First-principles data

orthorhombic Sc2MnRh3(100) surface [Cmmm], film thickness 4.4 Å by PBEsol -> surface energy 1.89 J/m^2
monoclinic InGa5Se5S [Cm] by r2SCAN+D3(BJ) -> average bond length from Ga to its 4 closest atoms 2.456 Å
CrRh5 [P-62m] by PBEsol -> heat of formation -0.07 eV atom⁻¹
orthorhombic WIr2Rh [Amm2], neutral W vacancy defect (Vac_W) (site 1 of 2), 32-atom host supercell by HSE06 -> N(E) within ~0.4 eV of EF 0.419 states/eV per atom
FrLuS2, slab model of the (11-20) surface, thickness ≈ 8 Å, indices referred to the ordered cell by HSE06 -> computed energy band gap 3.17 eV
rhombohedral Ag2CuAl2 [R-3m], neutral Cu self-interstitial (Cu_i), 35-atom host supercell, chemical potentials taken from the elemental phases by PBEsol (remark: doubtful: this method may have relaxed the cell to another structure than the given one) -> E_form 0.87 eV
Hf5Si3 [P-31m], Ba substituting for Hf (15-fold site), 1 in 30 by r2SCAN+SOC (remark: doubtful: it includes the strain energy of another functional's geometry) -> ΔE_sub 3.97 eV
monoclinic Au4In [C2/m], neutral Au-on-In antisite defect (Au_In), 30-atom cell, Au-rich growth conditions by HSE06 (remark: doubtful: it includes the strain energy of another functional's geometry) -> E_form 0.05 eV
monoclinic La2NiAgZn(010) surface [P2_1/m], film thickness 4.5 Å by PBEsol -> surface energy 1.08 J/m^2
orthorhombic TaIr [Pmma], Nb on the Ir site (Nb_Ir) (site 1 of 2), 1 out of 12 by HSE03 -> N(E) within ~0.4 eV of EF 0.647 states/eV per atom
rhombohedral NaSr2TlCl6 [R3], Ag on the Sr site (Ag_Sr) (site 2 of 2), 1 out of 8 by vdW-DF-C09 -> net magnetic moment of the simulation cell (spin only) 1 μB, maximum local spin moment 0.279 μB
trigonal Sn3GeSi8 [P3m1] by r²SCAN -> a-axis length 4.059 Å, length of lattice vector c 19.95 Å
NbWSe3Te [P3m1], As substituting for Te (site 2 of 2), 1 in 6 by r2SCAN+rVV10 -> N(E) within ~0.4 eV of EF 0.543 states/eV per atom
orthorhombic Hf18BiSi11 [Amm2] by HSE06 -> N(E) within ~0.4 eV of EF 0.470 states/eV per atom
rhombohedral Lu3ScO6 [R-3] by DD-r2SCANH -> computed maximum gap around the Fermi energy 6.831 eV, computed energy separation between the highest filled and lowest empty states 6.831 eV
trigonal Cs2Br2Cl3F [P3m1] by SevenNet-l3i5+D3(BJ) (machine-learned potential) (remark: doubtful: it relaxed to a cell whose proportions differ from the given one's by over 8%) -> atomic volume 42.5 Å^3/atom
monoclinic Na5RuO4 [C2/m] by PBEsol -> atomic volume 14.3 Å^3/atom
Hf5ZrC4N2 [P3m1], neutral C vacancy (site 3 of 4), 48-atom cell, from the pure elements by PBEsol -> E_form 1.56 eV
cubic Pd2CuAs [Fm-3m], neutral Pd-on-As antisite defect (Pd_As), 32-atom host supercell by PBEsol -> N(E) within ~0.4 eV of EF 0.503 states/eV per atom
hexagonal Mg3BN3 [P6_3/mmc], Mo on the Mg site (Mo_Mg) (4-fold site), 1 out of 24 by HSE06 -> computed maximum gap around the Fermi energy 1.619 eV, computed energy separation between the highest filled and lowest empty states 1.619 eV, net magnetic moment of the simulation cell (spin only) 2 μB
tetragonal Ag2Cu5(100) surface [I4/mmm], film thickness 6.9 Å by BLYP (remark: doubtful: it includes the strain energy of another functional's geometry) -> surface energy 1.02 J/m^2
rhombohedral InSe, Mn on the In site (Mn_In) (site 2 of 2), 1 out of 14 by rVV10 (remark: doubtful: the moment doesn't fit the electron count, so bands are partly filled on this k-mesh) -> net magnetic moment of the simulation cell (spin only) 4.25 μB, maximum local spin moment 3.907 μB
Mg2Zn2S3Te [P3m1], neutral Mg vacancy (next to 1 S and 3 Te), 32-atom cell by MS-B86bl (remark: doubtful) -> net magnetic moment of the simulation cell (spin only) 0.222 μB, maximum local spin moment 0.042 μB
Pd2Te2SeS, B substituting for Se in a sheet, 1 in 4 by r2SCAN+D3(BJ) -> ΔE_sub 2.74 eV